r2SCAN on HSE06 geometries run on baddeleyite (zirconium(IV) oxide), Ir_Zr, charge +1, spin 1, about C1 symmetry, nucleus: Zr with 7 O at 2.04 to 2.39 Å, 3.37 Å from the atom with the most spin (remark: hardly checked against measurements for such a metal; the ground state is unsure; the isotropic part lacks core polarization; in a test radical the isotropic part was over 25% off the all-electron value) finished: Zr-91 spin-dipolar hyperfine constant A_dip (A∥ = A_iso + 2A_dip) = -1.07 MHz